Calculated properties

The reaction O-H* + O-B(NMe2)2* → (O)2B(NMe2)* + HNMe2 (later ligand exchange; following O-H* + B(NMe2)3 → O-B(NMe2)2* + HNMe2; the grafted B is bonded to one O of the surface) on amorphous SiO2 surface with 4.1 OH groups per square nanometer (A_cell = 1.45 nm²) was studied in HSE06-D3(BJ)//r2SCAN+rVV10 (remark: one patch of a glass that a learned potential made), where its calculated HOMO–LUMO gap of the thin slab before reaction (including surface states) equals 4.48 eV, its slab HOMO energy vs. vacuum before reaction equals -5.91 eV, its pre-reaction slab LUMO (vs. vacuum) equals -1.44 eV, its calculated band gap of the thin slab at the transition state (surface states included) equals 5.14 eV, its calculated E_LUMO − E_HOMO of the thin slab after the step (surface states counted, any volatile product removed) equals 5.02 eV and its slab HOMO energy vs. vacuum after reaction (any gas-phase product removed) equals -6.68 eV.
The reaction Si-H* + Al(iBu)3 → Si-Al(iBu)2* + isobutane (ligand exchange on a hydrogen-ended surface) on H-terminated Si(100)-(2×1) with one H per dimer atom (A_cell = 1.18 nm²) was studied in HSE06-D3(BJ)//r2SCAN+rVV10 (remark: its k-points omit Γ, so the gap may be too wide), where its calculated HOMO–LUMO gap of the thin slab before reaction (including surface states) equals 2.12 eV, its slab HOMO energy vs. vacuum before reaction equals -5.50 eV, its pre-reaction slab LUMO (vs. vacuum) equals -3.38 eV, its calculated E_LUMO − E_HOMO of the thin slab after the step (surface states counted, any volatile product removed) equals 2.13 eV, its slab HOMO energy vs. vacuum after reaction (any gas-phase product removed) equals -5.19 eV and its E_LUMO of the reacted slab vs. vacuum (any gas-phase product removed) equals -3.06 eV.
The etch step (*Ge)(*Si)Ge(OH)2 + H2O(g) → (*Ge)Ge(OH)3 + *SiH (H2O breaking the Ge-Si back bond; once the site has reacted with 1 H2O) on Si0.5Ge0.5(100)-(2×1), with one H on each dimer atom (at the Ge that starts bonded to O at 1.79, O at 1.80, Si at 2.40 and Ge at 2.44 Å, whose 2.40 Å bond breaks, 1.22 nm² cell) was studied in HSE06-D3(BJ)//r2SCAN+rVV10 (remark: its k-points omit Γ, so the gap may be too wide; one random arrangement of the alloy), where its calculated HOMO–LUMO gap of the thin slab before the step, including surface states equals 2.09 eV, its slab HOMO energy vs. vacuum before the reaction step equals -5.30 eV, its E_LUMO (slab, before reaction, vs. vacuum) equals -3.21 eV, its calculated thin-slab band gap including surface states at the transition state equals 1.68 eV and its calculated HOMO–LUMO gap of the thin slab with the reaction products adsorbed, including surface states equals 2.22 eV.
The etch step (*N)2SiF2 + H(g) → (*N)SiF2• + *NH (H• breaking the Si-N back bond, from the N side; once the site has reacted with 1 HF; the site also has a dative bond to *NH2) on β-Si3N4(0001) surface with 6.0 F atoms and 6.0 NH groups per nm² (A_cell = 1.50 nm²) was studied in HSE06-D3(BJ)//r2SCAN+rVV10 (remark: its electronic state is in doubt; one edge is a state of the slab's back), where its calculated post-step slab gap (thin slab, incl. surface states, free of gaseous products) equals 0.06 eV.
Within HSE06-D3(BJ)//r2SCAN+rVV10, the reaction O-H* + SiHMe(OEt)2 → O-SiHMe(OEt)* + EtOH (first ligand exchange) on hydroxylated α-Al2O3(0001), with 15.3 bridging OH per nm² (1.37 nm² cell) is found to have a calculated HOMO–LUMO gap of the thin slab before reaction (including surface states) of 5.65 eV, a slab HOMO energy vs. vacuum before reaction of -6.32 eV, a pre-reaction slab LUMO (vs. vacuum) of -0.67 eV, a calculated band gap of the thin slab at the transition state (surface states included) of 5.23 eV, a calculated E_LUMO − E_HOMO of the thin slab after the step (surface states counted, any volatile product removed) of 5.73 eV and a slab HOMO energy vs. vacuum after reaction (any gas-phase product removed) of -6.37 eV.